Computed values

Sr2AuBiO6 [C2/m, monoclinic], biaxial ε∥ = +1.6%, (010) plane; MACE-MPA-0+D3(BJ) (machine-learned potential); strain energy per atom: 3.308 meV per atom; average in-plane stress (σxx + σyy)/2 (tensile > 0): 2.127 GPa
LaIrH6 [R-3m, rhombohedral], +2.4% biaxial strain parallel to (11-20), zero out-of-plane strain; r²SCAN+D3(BJ); strain energy per atom: 5.715 meV per atom; average in-plane stress (σxx + σyy)/2 (tensile > 0): 3.944 GPa
ordered In0.8Ga0.2P0.6As0.4 [R3m, rhombohedral], uniaxial [11-20] strain of +3%; GFN1-xTB (tight binding); strain energy per atom: 4.055 meV per atom; tension-positive uniaxial stress: 1.726 GPa
MgHgZnSe3 [P3m1], -2% biaxial strain in the (11-20) plane; PET-MAD-S 1.6 (machine-learned potential); strain energy per atom: 5.227 meV per atom; average in-plane stress (σxx + σyy)/2 (tensile > 0): -1.620 GPa
AlBN2 [P3m1], -1% biaxial strain in the (0001) plane; PET-MAD-S 1.6 (machine-learned potential); strain energy per atom: 3.099 meV per atom; average in-plane stress (σxx + σyy)/2 (tensile > 0): -6.187 GPa
wurtzite-derived Zn2PN3, biaxial ε∥ = +2%, (010) plane; SevenNet-0+D3(BJ) (machine-learned potential); strain energy per atom: 7.823 meV per atom; average in-plane stress (σxx + σyy)/2 (tensile > 0): 5.877 GPa
fluorite calcium fluoride, [001], [110] shear strain component = +3.38%; DFT (PBEsol); strain energy per atom: 1.552 meV per atom; tangential stress: 1.106 GPa
LuMgNO [P4/mmm, tetragonal], biaxial ε∥ = +2%, (110) plane; PET-OMAD-S (machine-learned potential); strain energy per atom: 9.584 meV per atom; average in-plane stress (σxx + σyy)/2 (tensile > 0): 6.108 GPa
LiSrP [P-6m2, hexagonal], biaxial ε∥ = -1.2%, (11-20) plane; DFT-LDA; strain energy per atom: 2.418 meV per atom; average in-plane stress (σxx + σyy)/2 (tensile > 0): -1.464 GPa
NaSr2LaSe4 [P2/m, monoclinic], -1.5% biaxial strain parallel to (001), zero out-of-plane strain; MS1; strain energy per atom: 4.903 meV per atom; average in-plane stress (σxx + σyy)/2 (tensile > 0): -1.606 GPa
thortveitite-type In2Ge2O7 [C2/m], +1.5% biaxial strain in the (001) plane, other dimensions held; DFT (PBEsol); strain energy per atom: 5.563 meV per atom; average in-plane stress (σxx + σyy)/2 (tensile > 0): 4.428 GPa
SbSeCl [C2/m], +1% biaxial strain in the (100) plane; r²SCAN+rVV10; strain energy per atom: 0.802 meV per atom; average in-plane stress (σxx + σyy)/2 (tensile > 0): 0.469 GPa
Ba2Cu3AgO4 [C2/m, monoclinic], uniaxial [010] strain of -1%; r²SCAN+rVV10; strain energy per atom: 0.482 meV per atom; tension-positive uniaxial stress: -0.926 GPa
ordered Cd0.5Zn0.5Se [R3m, rhombohedral], biaxial ε∥ = -2%, (0001) plane; vdW-DF2; strain energy per atom: 6.248 meV per atom; average in-plane stress (σxx + σyy)/2 (tensile > 0): -1.803 GPa
CaAg3Ga2 [Cmmm, orthorhombic], biaxial ε∥ = +2%, (001) plane; r²SCAN-L (remark: doubtful); strain energy per atom: 5.559 meV per atom
HfSe3 (hafnium triselenide) [P21/m, monoclinic], uniaxial [010] strain of +1.5%; optB88-vdW; strain energy per atom: 2.071 meV per atom; tension-positive uniaxial stress: 1.819 GPa
MgSnO3 (magnesium metastannate) [P21/m, monoclinic], uniaxial [010] strain of -1.6%; DFT (PBEsol); strain energy per atom: 2.231 meV per atom; tension-positive uniaxial stress: -3.419 GPa
3R-LaCuO2, biaxial ε∥ = -1.2%, (0001) plane; PBEsol+U; strain energy per atom: 3.049 meV per atom; average in-plane stress (σxx + σyy)/2 (tensile > 0): -2.192 GPa
ordered Cd0.125Zn0.875Se0.25Te0.75 [Pmm2, orthorhombic], biaxial ε∥ = +0.8%, (010) plane; MACE-MPA-0 (machine-learned potential); strain energy per atom: 0.974 meV per atom; average in-plane stress (σxx + σyy)/2 (tensile > 0): 0.667 GPa
SrCu2O2 [I41/amd], +2% uniaxial strain along [001], other dimensions held; rigid-ion Morse (force field) (remark: doubtful: it relaxed to a cell whose proportions differ from the given one's by over 8%); strain energy per atom: 3.128 meV per atom; tension-positive uniaxial stress: 3.481 GPa
KAuO2 [Cmcm], +0.75% biaxial strain in the (001) plane; optPBE-vdW; strain energy per atom: 0.234 meV per atom; average in-plane stress (σxx + σyy)/2 (tensile > 0): 0.486 GPa
KCuO [I4/mmm], +3% biaxial strain in the (001) plane; r2SCAN meta-GGA; strain energy per atom: 8.202 meV per atom; average in-plane stress (σxx + σyy)/2 (tensile > 0): 2.085 GPa
BeCd3S4 [P-43m], -0.5% biaxial strain in the (001) plane; BLYP+D3(BJ); strain energy per atom: 0.228 meV per atom; average in-plane stress (σxx + σyy)/2 (tensile > 0): -0.337 GPa
ScMo5 [C2/m], +1.5% biaxial strain in the (001) plane, other dimensions held; SevenNet-0 (machine-learned potential); strain energy per atom: 9.064 meV per atom; average in-plane stress (σxx + σyy)/2 (tensile > 0): 5.509 GPa
SnSiO4 [I-4], +4.5% biaxial strain in the (001) plane, other dimensions held; rigid-ion Morse (force field) (remark: doubtful); strain energy per atom: 52.82 meV per atom; average in-plane stress (σxx + σyy)/2 (tensile > 0): 7.627 GPa
HfSn2S4Se2 [Cm, monoclinic], biaxial ε∥ = +1.2%, (001) plane; rVV10; strain energy per atom: 2.585 meV per atom; average in-plane stress (σxx + σyy)/2 (tensile > 0): 1.374 GPa
TiSnS4 [P3m1, trigonal], biaxial ε∥ = -3%, (0001) plane; r²SCAN+D3(BJ); strain energy per atom: 22.40 meV per atom; average in-plane stress (σxx + σyy)/2 (tensile > 0): -5.916 GPa
ordered Ta0.25Nb0.75Mo [Pmmm, orthorhombic], uniaxial [010] strain of -0.8%; PET-OMat-S (machine-learned potential); strain energy per atom: 0.469 meV per atom; tension-positive uniaxial stress: -1.075 GPa
rock-salt InN [Fm-3m], -2.4% biaxial strain in the (110) plane; r2SCAN meta-GGA; strain energy per atom: 18.37 meV per atom; average in-plane stress (σxx + σyy)/2 (tensile > 0): -10.01 GPa
InAl2P3 [I-4m2], +3% uniaxial strain along [001]; GFN1-xTB (tight binding); strain energy per atom: 3.548 meV per atom; tension-positive uniaxial stress: 1.702 GPa
TiTaMnNi [F-43m, cubic], biaxial ε∥ = -0.5%, (001) plane; PET-MAD-S 1.6 (machine-learned potential); strain energy per atom: -0.166 meV per atom; average in-plane stress (σxx + σyy)/2 (tensile > 0): 0.364 GPa
Ba2LuPO6 [Fm-3m, cubic], biaxial ε∥ = +1.6%, (001) plane; DFT (PBEsol); strain energy per atom: 6.102 meV per atom; average in-plane stress (σxx + σyy)/2 (tensile > 0): 4.777 GPa